Ca$_{2}$CdTeO$_{6}$ (space group Fm$\bar{3}$m) by HSE06 → heat of formation -1.84 eV per atom
Sc$_{2}$InAlN$_{4}$ (space group Pm) by MS2 (remark: doubtful: it includes the strain energy of another functional's geometry) → heat of formation -1.19 eV per atom
Ti$_{2}$AgAl$_{3}$ (space group P3m1) by PBEsol → heat of formation -0.11 eV per atom
CsRbGa2O4 (space group I-4) by LDA → heat of formation -2.02 eV per atom
Ag$_{2}$CdZrTe$_{4}$ (space group I$\bar{4}$2m) by LDA (remark: doubtful: it includes the strain energy of another functional's geometry) → heat of formation -0.24 eV per atom
In$_{3}$AlAs$_{2}$SbP (space group Cm) by mBEEF → heat of formation -0.33 eV per atom
Ga$_{4}$PAs$_{2}$Sb (space group R3m) by MS0 → heat of formation -0.28 eV per atom
Mg3Cd3SeTe5 (space group P3m1) by LDA → heat of formation -0.64 eV per atom